{"formula": "polar orthorhombic (Pca21) ZrO2 with Sn on 18.8% of the cation sites", "case": "stress-free, one quasi-random Zr26Sn6O64 cell, single domain, axis 1 the long one and 3 along the polarization as counted from fluorite", "xc": "r2SCAN+rVV10", "remark": "not checked against measurements", "d33,f of a substrate-clamped film along the c axis [pm/V]": -8.47}
{"formula": "aqueous [Ru(OH)3(H2O)3]⁺", "case": "octahedral, triplet", "xc": "B3LYP-D4/C-PCM with no outer waters", "length of the shortest Ru–OH bond [Å]": 1.884, "greatest ruthenium–oxygen distance to coordinated OH⁻ [Å]": 1.920, "r_min(Ru–O_water) [Å]": 2.131, "longest Ru–O(aqua) distance [Å]": 2.152}